DFT results

When monoclinic CaCdAl8O14 [C2] is calculated with r²SCAN+D4, the mean clamped-ion dielectric constant is 2.777 and the polarization-averaged long-wavelength refractive index is 1.666.
When half-Heusler HfRhAs [F-43m] is calculated with r2SCAN meta-GGA (remark: doubtful), the mean clamped-ion dielectric constant is 15.91, the isotropic average of the lattice thermal conductivity tensor at room temperature is 18.40 W/(m K), the directionally averaged lattice thermal conductivity at room temperature without isotope scattering is 18.49 W/(m K) and the polarization-averaged long-wavelength refractive index is 3.989.
When monoclinic AgGaSe2O8 [C2/m] (under biaxial strain of -1% in the (001) plane) is calculated with DFT (PBEsol) (remark: doubtful), the mean clamped-ion dielectric constant is 3.791 and the polarization-averaged long-wavelength refractive index is 1.947.
When tetragonal Sr4BaS5 [I4/mmm] is calculated with r²SCAN+D4, the mean clamped-ion dielectric constant is 4.297, the polarization-averaged long-wavelength refractive index is 2.073 and the birefringence Δn (n_e − n_o) is -0.002.
We ran r²SCAN+D4 on CdZn3O4 [P-4m2] (remark: doubtful) and found that its mean clamped-ion dielectric constant is 5.321 and its polarization-averaged long-wavelength refractive index is 2.307.
When rhombohedral MgZn2Al2O6 [R3m] is calculated with r²SCAN+D3(BJ), the mean clamped-ion dielectric constant is 3.340, the polarization-averaged long-wavelength refractive index is 1.827 and the birefringence Δn (n_e − n_o) is 0.009.
We ran r²SCAN+D3(BJ)-ATM on monoclinic SnSi5N8 [Pm] and found that its mean clamped-ion dielectric constant is 4.290 and its polarization-averaged long-wavelength refractive index is 2.071.
We ran DFT-LDA on tetragonal Mg5SSe4 [I4/mmm] (under biaxial strain of -1.5% in the (001) plane) and found that its mean clamped-ion dielectric constant is 6.485, its polarization-averaged long-wavelength refractive index is 2.547 and its birefringence Δn (n_e − n_o) is 0.010.